Computed values

* fluorite-type Sn$_{2}$Pt, Sc replacing Sn, on 1 of 16 sublattice sites: MACE-MPA-0 (machine-learned potential) substitution energy E$_{sub}$ -1.92 eV
* ordered Sn$_{0.5}$Ge$_{0.5}$Te (C2), Sb replacing Sn (site 2 of 3), on 1 of 9 sublattice sites: r2SCAN meta-GGA (remark: doubtful) substitution energy E$_{sub}$ 0.94 eV